First-principles data

According to r²SCAN, an O_P-H_i pair in GaP (charge 0, atom: P with 4 Ga at 2.33 to 2.35 Å, 3.1 Å from the defect) has a net Bader charge on P in the ground state of -0.80 e and a defect-induced change in the Bader charge on phosphorus of 0.00 e.